Calculated properties

## bare TiC(100) versus amorphous HfO₂ with 6.7 OH per nm², initial uptake of MoO2Cl2 after the inhibitor (dimethylamino)trimethylsilane (100 Pa; a full layer wherever it stays), precursor partial pressure 10 Pa
transition-state theory on rev-vdW-DF2//r2SCAN+rVV10 (no better than guessing on published processes) results
remark: this method missed its lab check on sticking probabilities; first steps on ideal surfaces, not a film's selectivity; one patch of a glass that a learned potential made; this approach missed its lab check on selectivity
lg of the uptake rate on TiC(100) relative to that on HfO₂, at 250 °C: 5.0